First-principles data

crystal & symmetry & case & functional & remark & average volume per atom [Å³/atom] \\
\hline
LaPtIrP2 & I-4m2 & - & PET-OMAD-S (machine-learned potential) & doubtful: it relaxed to a cell whose proportions differ from the given one's by over 8% & 16.7 \\
GeSi7 & Pmm2 & - & GFN1-xTB (tight binding) & - & 22.3 \\
Be2SbN3 & Cmc21 & - & r2SCAN & - & 9.7 \\
HfTa3C4 & Cmmm & - & HSE06 & - & 11.3 \\
W3VSi2C6 & P3m1 & at 5 GPa & PET-MAD-S 1.6 (machine-learned potential) & - & 11.3 \\
AuAgSn & P4/nmm & - & r2SCAN+SOC & - & 20.2 \\
Nd2AuZnSi2 & P-6m2 & - & HSE06 & doubtful: the run may have ended in a false, metastable or unconverged electronic or spin state & 23.1 \\
Al4PSb3 & P-4m2 & - & r2SCAN+D3(BJ)-ATM & - & 26.7 \\
Mg3PtGa3Ge2 & P-62m & - & r2SCAN & - & 17.6 \\
MgZn5Y4Mn2 & I4mm & - & PBEsol & - & 19.5 \\
GaSn & P-6m2 & - & PET-OMAD-S (machine-learned potential) & - & 22.7 \\
ZnC4H4Se4 & C2 & - & PBEsol & - & 18.2 \\